DFT results

r²SCAN with HSE06 band edges gives Pt on Ge's site in diamond-cubic Ge (space group Fd-3m) (remark: an unsure finite-size correction; unreliable, as a larger cell changes the relaxation energy greatly; this method missed its lab check on levels) a mean phonon energy ħω for hole capture at q = -1 of 25 meV.
r²SCAN + a Boltzmann size-effect model gives δ-Ni₂Si (J ⟂ [100] within the (010) surface plane, single crystal, Fuchs-Sondheimer-type diffuse surfaces with p = 0) (remark: not checked against measurements; its bulk resistivity comes from a calculation that missed its lab check) a resistivity at 295 K for a film thickness of 5 nm of 32.0 μΩ·cm, a resistivity at 295 K for a film thickness of 10 nm of 26.2 μΩ·cm and a resistivity at 295 K for a film thickness of 20 nm of 23.2 μΩ·cm.
HSE06-D3(BJ)//r²SCAN+rVV10 predicts that the reaction O-[C3H9Si]* + AlMe3 → O-AlMe2* + [C3H9Si]Me (AlMe3 = trimethylaluminium) at a full inhibitor layer of (dimethylamino)trimethylsilane (bound by SiMe3(NMe2) + H* → SiC3H9* + C2H7N; 2.8 per nm²), less one molecule per cell, on a-SiO₂ with an OH site density of 4.1 sites/nm² (simulation cell cross-section 1.45 nm²) (remark: not checked against measurements; one patch of a glass that a learned potential made; the slab has a lower form) has a transition-state energy relative to the separated reactants of 1.27 eV, a reaction barrier from the adsorbed state of 2.21 eV, a reaction energy to the adsorbed products, relative to the separated reactants of -1.28 eV and an overall energy change of reaction from isolated reactants to isolated products of -0.83 eV.
HSE06 predicts that an O interstitial (Oᵢ) in hafnium oxide (HfO₂) (space group Pca2₁, orthorhombic) (charge +1, spin 1/2, about C1 symmetry, nucleus: O with 3 Hf at 2.04 to 2.17 Å, 2.43 Å from the atom with the most spin) (remark: this charge is never the stable one; the electron may be partly the host's own) has a PAW-sphere p spin population of the atom of 0.040 electrons.
B2GP-PLYP-D3(BJ)//ωB97X-D3(BJ) gives Zr(OH)⁻ formation through loss of neutral OH in DEA to gaseous Zr(OH)₂ (remark: not checked against measurements; a ground state's spin is unsure; spin-contaminated) a thermochemical threshold at 0 K of 5.10 eV.
r2SCAN gives C2/m β-Ga₂O₃ with 2.78% Cl-for-O substitution (1.6×10²¹ dopants per cm³) (neutral dopant in a periodic supercell, site coordinated by 3 Ga (1 tetrahedral), undoped r2SCAN lattice parameters, Cs site symmetry, without SOC) (remark: the same calculation in HSE06 missed its lab check) an EF − E_VBM of 4.314 eV, a blue shift of the absorption edge of 1.363 eV, an optical m* for n-type carriers of 0.487 m_0 and a plasma energy Ep without background dielectric screening of 2.12 eV.
r²SCAN+rVV10 gives a free-standing (101) slab of polar orthorhombic (Pca21) ZrO₂ with 4 cation layers (bare slab, polar direction along c) (remark: not checked against measurements; the k-mesh can miss a band edge) an ionization potential of the positively poled surface of 5.32 eV, an IP on the negative side of the polarization of 6.30 eV, an electron affinity χ of the positively poled surface of 2.02 eV, an electron affinity of the negative polar surface of 2.99 eV and a calculated band gap (counting any surface states) of 3.30 eV.
scalar-relativistic r²SCAN gives an isolated neutral Li–Ba atom pair (lowest electronic state found, classical scattering, repulsive part of the potential, Li projectile on a stationary Ba target, lab-frame energy) (remark: not checked against measurements) a nuclear contribution to the stopping cross section at 105 eV of 24.3 eV Å², a nuclear contribution to the stopping cross section at 315 eV of 36.8 eV Å², a nuclear contribution to the stopping cross section at 1051 eV of 51.0 eV Å² and a nuclear contribution to the stopping cross section at 3152 eV of 60.4 eV Å².